| crystal | space group | functional | partial DOS of Pt 5d states at EF per eV and Pt atom | partial DOS of Cu 3d states at EF per eV and Cu atom | partial DOS of Si 3p states at EF per eV and Si atom |
|---|---|---|---|---|---|
| CuPt5Si | P4/mmm | r2SCAN meta-GGA | 0.72 | 0.41 | 0.33 |